* FrPbSb in C2/m: r2SCAN+rVV10 francium electric field gradient (V_zz) -9.05 ×10²¹ V/m², francium electric field gradient (EFG) asymmetry parameter 0.52, lead electric field gradient (V_zz) 14.0 ×10²¹ V/m², lead electric field gradient (EFG) asymmetry parameter 0.68, antimony electric field gradient (V_zz) -14.3 ×10²¹ V/m², antimony electric field gradient (EFG) asymmetry parameter 0.12
* Y2Ir3PtSi4 in P-4m2: r2SCAN yttrium electric field gradient (V_zz) 5.06 ×10²¹ V/m², yttrium electric field gradient (EFG) asymmetry parameter 0.14
* InRhSbO6 in P-31c: r2SCAN antimony electric field gradient (V_zz) 5.80 ×10²¹ V/m², antimony electric field gradient (EFG) asymmetry parameter 0.00, size of the Sb NMR quadrupolar coupling C_Q 76.2 MHz, highest Sb NQR frequency 22.9 MHz, oxygen electric field gradient (V_zz) -10.6 ×10²¹ V/m², oxygen electric field gradient (EFG) asymmetry parameter 0.07
* BaFeNiAs2 in I-4m2: r2SCAN nickel electric field gradient (V_zz) -0.85 ×10²¹ V/m², nickel electric field gradient (EFG) asymmetry parameter 0.09, size of the Ni NMR quadrupolar coupling C_Q 3.31 MHz, highest Ni NQR frequency 1.66 MHz, arsenic electric field gradient (V_zz) -3.20 ×10²¹ V/m², arsenic electric field gradient (EFG) asymmetry parameter 0.20
* Na2SbBr5 in C2: r2SCAN+rVV10 sodium electric field gradient (V_zz) -0.087 ×10²¹ V/m², sodium electric field gradient (EFG) asymmetry parameter 0.91, size of the Na NMR quadrupolar coupling C_Q 0.220 MHz, highest Na NQR frequency 0.124 MHz, antimony electric field gradient (V_zz) -2.11 ×10²¹ V/m², antimony electric field gradient (EFG) asymmetry parameter 0.08
* Sc5Co2 in C2/c: r2SCAN cobalt electric field gradient (V_zz) 6.59 ×10²¹ V/m², cobalt electric field gradient (EFG) asymmetry parameter 0.47, size of the Co NMR quadrupolar coupling C_Q 66.9 MHz, highest Co NQR frequency 14.0 MHz
* Ti2PtZn2 in I4/mmm: r2SCAN titanium electric field gradient (V_zz) 1.55 ×10²¹ V/m², titanium electric field gradient (EFG) asymmetry parameter 0.00, size of the Ti NMR quadrupolar coupling C_Q 9.28 MHz, highest Ti NQR frequency 1.99 MHz, zinc electric field gradient (V_zz) -1.55 ×10²¹ V/m², zinc electric field gradient (EFG) asymmetry parameter 0.00
* ScTa2Ru3 in P4/mmm: r2SCAN scandium electric field gradient (V_zz) -0.20 ×10²¹ V/m², scandium electric field gradient (EFG) asymmetry parameter 0.00, size of the Sc NMR quadrupolar coupling C_Q 1.08 MHz, highest Sc NQR frequency 0.231 MHz, tantalum electric field gradient (V_zz) 2.05 ×10²¹ V/m², tantalum electric field gradient (EFG) asymmetry parameter 0.00
* Ba2Pd3Si5 in Ibam: r2SCAN barium electric field gradient (V_zz) -2.89 ×10²¹ V/m², barium electric field gradient (EFG) asymmetry parameter 0.61, size of the Ba NMR quadrupolar coupling C_Q 16.5 MHz, highest Ba NQR frequency 8.73 MHz
* Th(SO4)(TeO3) in P21/c: r2SCAN+rVV10 thorium electric field gradient (V_zz) 27.7 ×10²¹ V/m², thorium electric field gradient (EFG) asymmetry parameter 0.83, size of the Th NMR quadrupolar coupling C_Q 2080 MHz, highest Th NQR frequency 566 MHz, tellurium electric field gradient (V_zz) -51.6 ×10²¹ V/m², tellurium electric field gradient (EFG) asymmetry parameter 0.24
* CaRh2Ga2 in P4/mbm: r2SCAN calcium electric field gradient (V_zz) 6.88 ×10²¹ V/m², calcium electric field gradient (EFG) asymmetry parameter 0.00, size of the Ca NMR quadrupolar coupling C_Q 6.79 MHz, highest Ca NQR frequency 1.46 MHz, rhodium electric field gradient (V_zz) -8.35 ×10²¹ V/m², rhodium electric field gradient (EFG) asymmetry parameter 0.14
* BaMnBr4 in I41/amd: r2SCAN+U+rVV10 barium electric field gradient (V_zz) 0.116 ×10²¹ V/m², barium electric field gradient (EFG) asymmetry parameter 0.00, size of the Ba NMR quadrupolar coupling C_Q 0.661 MHz, highest Ba NQR frequency 0.330 MHz, manganese electric field gradient (V_zz) -2.08 ×10²¹ V/m², manganese electric field gradient (EFG) asymmetry parameter 0.00
* C10H10AgClN4O4S in P21212: r2SCAN+rVV10 silver electric field gradient (V_zz) -1.44 ×10²¹ V/m², silver electric field gradient (EFG) asymmetry parameter 0.06, sulfur electric field gradient (V_zz) -27.8 ×10²¹ V/m², sulfur electric field gradient (EFG) asymmetry parameter 0.61, size of the S NMR quadrupolar coupling C_Q 46.6 MHz, highest S NQR frequency 24.7 MHz
* NaCdSbTe3 in P21/m: r2SCAN+rVV10 sodium electric field gradient (V_zz) -0.26 ×10²¹ V/m², sodium electric field gradient (EFG) asymmetry parameter 0.85, size of the Na NMR quadrupolar coupling C_Q 0.645 MHz, highest Na NQR frequency 0.359 MHz, cadmium electric field gradient (V_zz) -3.59 ×10²¹ V/m², cadmium electric field gradient (EFG) asymmetry parameter 0.80
* ScTi3Rh4 in P4/mmm: r2SCAN scandium electric field gradient (V_zz) -0.72 ×10²¹ V/m², scandium electric field gradient (EFG) asymmetry parameter 0.00, size of the Sc NMR quadrupolar coupling C_Q 3.80 MHz, highest Sc NQR frequency 0.815 MHz, rhodium electric field gradient (V_zz) -1.95 ×10²¹ V/m², rhodium electric field gradient (EFG) asymmetry parameter 0.60
* ScInCrF6 in C2: r2SCAN+U scandium electric field gradient (V_zz) 1.76 ×10²¹ V/m², scandium electric field gradient (EFG) asymmetry parameter 0.56, size of the Sc NMR quadrupolar coupling C_Q 9.35 MHz, highest Sc NQR frequency 1.94 MHz, indium electric field gradient (V_zz) 3.44 ×10²¹ V/m², indium electric field gradient (EFG) asymmetry parameter 0.16